Calculated properties

- trinickel silicide (Ni3Si) in Pm-3m, Zn atom occupying a Ni lattice site, rich limits from the elemental reference phases or the onset of spontaneous vacancy formation, neglecting secondary compound phases: optB86b-vdW on r2SCAN geometries (remark: not checked against measurements) solution energy of Zn under Ni-rich conditions, relative to bulk Zn 0.36 eV, solution energy of Zn under Si-rich conditions, relative to bulk Zn -0.24 eV
- 4H-carborundum in P6_3mc, Al atom occupying a Si lattice site next to a Si-on-C antisite defect, most stable configuration of each charge state: HSE06 hybrid DFT (remark: not checked against measurements) trap level E_t − E_v (0/+) 0.75 eV, shift per unit pressure of the (+1/0) defect level measured from the valence band edge, E_T − E_V 13 meV/GPa, pressure coefficient of the (+1/0) transition level relative to the conduction band, as depth below the CBM -11 meV/GPa
- SiH3CH3 adsorbed on Si-terminated tetragonal MoSi2(112) precovered with 8.1 Cl per nm², 1.24 nm² cell: r2SCAN+rVV10//rev-vdW-DF2 (remark: the same calculation in rev-vdW-DF2 missed its lab check on clean surfaces; the surface itself rearranges; the layer has a lower arrangement that the search missed; may include a further rebuilding of the surface) E_ads (negative if bound) -0.33 eV, adsorption energy difference from the bare surface (positive if weaker) -0.02 eV
- ZrSiO4 in I41/amd, F on O's site next to a vacancy of O, in its lowest form at each charge: HSE06 hybrid DFT (remark: its two charges lie on unlike sites or axes; not checked against measurements) trap level E_t − E_v (−/+) 5.46 eV, shift per unit pressure of the (+1/-1) defect level measured from the valence band edge, E_T − E_V 9 meV/GPa, pressure coefficient of the (+1/-1) transition level relative to the conduction band, as depth below the CBM 19 meV/GPa
- individual C atom on a defect-free, free-standing trigonal prismatic (1H) WSe2 monolayer: r2SCAN+rVV10 (remark: not checked against measurements) further energy gain over its best ordinary site (at a site where it displaces an atom of the sheet, at coarser settings) 0.50 eV
- monoclinic HfO2 in P21/c, W on Hf's site next to a vacancy of O, charge +2, spin 1, on the O site with 3 Hf at a mean 2.08 Å, about C1 symmetry, nucleus: W with 6 O at 1.93 to 2.23 Å, part of the defect and with the most spin: HSE06 hybrid DFT (remark: transition-metal guests' couplings missed their lab check; the orbital term is left out, and may be large; the isotropic part lacks core polarization; in a test radical the isotropic part was over 25% off the all-electron value) b(¹⁸³W) (hyperfine tensor with A∥ = a + 2b) 13.6 MHz
- gaseous [InH3]2, name: indium trihydride dimer: binary-encounter-Bethe (BEB) theory on G0W0 levels//ωB97X-D3(BJ) (remark: not checked against measurements) electron-impact TICS at 100 eV 10.8 Å², electron-impact TICS at 200 eV 8.84 Å², electron-impact TICS at 500 eV 5.47 Å², electron-impact TICS at 1000 eV 3.41 Å²
- antipolar orthorhombic Pbca ZrO2 with cation fractions of 6.25% silicon and 6.25% tin, σ = 0, single SQS configuration, Zr28Si2Sn2O64: HSE06 on r2SCAN+rVV10 geometries (remark: not checked against measurements; the monoclinic phase is strongly distorted; a more distorted form of the stress-free monoclinic phase is lower) energy referenced to the monoclinic P2_1/c phase 86.4 meV per formula unit
- Rh(acac)3 adsorbed on Rh(111) precovered with 3.2 C2H5 per nm², 1.57 nm² cell, acac: acetylacetonate: rev-vdW-DF2 Bader net charge Q_ads -0.82 e, adsorption-induced work function change -0.83 eV, highest harmonic vibrational frequency of the adsorbate 3106 cm-1
- silicon-doped cubic BN (space group F-43m), 1.56% B-site substitution, 1.3×10²¹ cm⁻³, regularly spaced neutral dopants, constrained to the pristine r2SCAN cell, no SO coupling: r2SCAN meta-GGA (remark: not checked against measurements) energy shift of the top of the valence band on doping, with the cores of the host atoms lined up -0.048 eV, valence-band-edge spectral weight after doping 99 %, VBM weight on Si 0.2 %, ΔE_CBM (doped minus undoped, host cores aligned) -0.171 eV, spectral weight P_Km(k) of the conduction band edge state 98 %, Si-projected weight of the conduction-band edge 6.0 %
- titanium silicocarbide (Ti3SiC2) in P6_3/mmc, Au hopping between interstitial positions: RPBE on r2SCAN geometries (remark: not checked against measurements) barrier to migration parallel to the (001) plane 0.09 eV, upper bound on the migration barrier for three-dimensional diffusion 9.60 eV, solution energy at the highest saddle point, relative to bulk Au 1.50 eV
- tetragonal (P42/nmc) ZrO2 with Ge on 6.25% of the cation sites and Sn on 6.25% of the cation sites, stress-free, one quasi-random Zr28Ge2Sn2O64 cell: r2SCAN+rVV10 (remark: the cell is held, and may deform if free) effective polar vibrational mode frequency 215 cm-1